Simulation summary

With r2SCAN meta-GGA, we obtain for an O atom (bonded to 3 In and 1 Zn; 3.25 Å from the defect) at an O vacancy (charge +2; the missing O was bonded to 2 In, 1 Ga and 1 Zn; nearest metals Ga at 2.1 Å, In at 2.4 Å, Zn at 2.6 Å, In at 2.8 Å and Zn at 3.2 Å) in amorphous InGaZnO4 (a-InGaZnO4) (remark: not checked against measurements; a learned potential made the glass; includes a lasting rearrangement of the glass; without the cell's charged background, about 0.2 eV higher per unit of positive charge; with the core hole its sign may differ) an initial-state oxygen 1s core-electron binding energy minus its mean value in the film without defects of -0.54 eV and an initial-state O 1s core-level shift (CLS) from the same atom's binding energy in the pristine structure of -0.06 eV.